Simulation summary

r²SCAN+rVV10 run on GeSe3 (Pna2_1, #33) finished: calculated density = 4.67 g/cm3, E_hull (compound itself excluded from the hull) = 27 meV per atom, atomization energy per atom = 3.24 eV per atom; vs measured: GeSe3 (amorphous): density = 4.355 g/cm³ (293 K)
r²SCAN run on CuIn2Si2N5 (P21) finished: calculated density = 5.94 g/cm3, E_hull (compound itself excluded from the hull) = 82 meV per atom, atomization energy per atom = 4.75 eV per atom
r²SCAN+rVV10 run on ZrPb3O5 (Pca2_1, #29) finished: calculated density = 8.33 g/cm3, E_hull (compound itself excluded from the hull) = 41 meV per atom, atomization energy per atom = 5.36 eV per atom
r²SCAN run on Ge2WO5 (P-1) finished: calculated density = 7.26 g/cm3, E_hull (compound itself excluded from the hull) = 90 meV per atom, atomization energy per atom = 5.50 eV per atom
r²SCAN run on pyrochlore In2Mn2O7 finished: calculated density = 6.53 g/cm3, atomization energy per atom = 4.78 eV per atom
r²SCAN run on NdTi5Sb (R3m) finished: calculated density = 5.54 g/cm3, E_hull (compound itself excluded from the hull) = 37 meV per atom, density of states at the Fermi energy = 0.52 per eV per atom
r²SCAN run on WNF (Pnma, #62) finished: calculated density = 9.66 g/cm3, E_hull (compound itself excluded from the hull) = 423 meV per atom, atomization energy per atom = 5.56 eV per atom, density of states at the Fermi energy = 0.32 per eV per atom
r²SCAN+U run on Fe2NiO4 (Ima2, #46) finished: calculated density = 5.29 g/cm3, E_hull (compound itself excluded from the hull) = 24 meV per atom; vs measured: Fe2NiO4 (Fd-3m): density = 5.38 g/cm³ (theoretical (fully dense) density)
r²SCAN run on La7B (Pmm2, #25) finished: calculated density = 5.86 g/cm3, atomization energy per atom = 4.29 eV per atom, density of states at the Fermi energy = 0.91 per eV per atom
r²SCAN+rVV10 run on Al8Pd4NiFe3 (Pm-3m, #221) finished: calculated density = 6.94 g/cm3, E_hull (compound itself excluded from the hull) = 18 meV per atom, atomization energy per atom = 4.83 eV per atom, density of states at the Fermi energy = 0.30 per eV per atom
r²SCAN+rVV10 run on LiAsSe2 (Cc) finished: calculated density = 4.54 g/cm3, E_hull (compound itself excluded from the hull) = -22 meV per atom, atomization energy per atom = 3.16 eV per atom
r²SCAN+U run on MoNi2O5 (P-1, #2) finished: calculated density = 5.21 g/cm3, E_hull (compound itself excluded from the hull) = 62 meV per atom
r²SCAN run on Ru2ZrO6 (Pbcn, #60) finished: calculated density = 6.49 g/cm3, E_hull (compound itself excluded from the hull) = 111 meV per atom, atomization energy per atom = 5.86 eV per atom
r²SCAN+rVV10 run on Pd2NpSb (Fm-3m, #225) finished: calculated density = 11.91 g/cm3, E_hull (compound itself excluded from the hull) = 97 meV per atom, atomization energy per atom = 4.83 eV per atom, density of states at the Fermi energy = 0.40 per eV per atom
r²SCAN+rVV10 run on MoMgF8 (P-1, #2) finished: calculated density = 3.50 g/cm3, E_hull (compound itself excluded from the hull) = 30 meV per atom, atomization energy per atom = 4.52 eV per atom
r²SCAN run on Ca3AgO4 (Pm-3m) finished: calculated density = 4.55 g/cm3, E_hull (compound itself excluded from the hull) = 7 meV per atom, atomization energy per atom = 5.03 eV per atom, density of states at the Fermi energy = 0.16 per eV per atom
r²SCAN+U run on In2NiGeO6 (P1, #1) finished: calculated density = 6.63 g/cm3, E_hull (compound itself excluded from the hull) = 53 meV per atom
r²SCAN+U+rVV10 run on WSeF2 (Pccn) finished: calculated density = 7.38 g/cm3, E_hull (compound itself excluded from the hull) = 68 meV per atom
r²SCAN run on Sn3Si3Bi (P3, #143) finished: calculated density = 5.26 g/cm3, E_hull (compound itself excluded from the hull) = 70 meV per atom, atomization energy per atom = 3.65 eV per atom, density of states at the Fermi energy = 0.01 per eV per atom
r²SCAN+U run on Os2Ti3O10 (P4_2/mnm, #136) finished: calculated density = 7.12 g/cm3
r²SCAN run on La2Sr3As4 (C2/m, #12) finished: calculated density = 4.82 g/cm3, E_hull (compound itself excluded from the hull) = 40 meV per atom, atomization energy per atom = 4.28 eV per atom, density of states at the Fermi energy = 0.03 per eV per atom
r²SCAN+U run on NiZnO3 (R-3, #148) finished: calculated density = 6.10 g/cm3
r²SCAN run on Sn3LaSi3 (P-3, #147) finished: calculated density = 5.63 g/cm3, atomization energy per atom = 4.20 eV per atom, density of states at the Fermi energy = 0.364 per eV per atom
r²SCAN run on Ru2SiO6 (P-42_1m, #113) finished: calculated density = 6.25 g/cm3, E_hull (compound itself excluded from the hull) = 83 meV per atom, atomization energy per atom = 5.53 eV per atom, density of states at the Fermi energy = 0.25 per eV per atom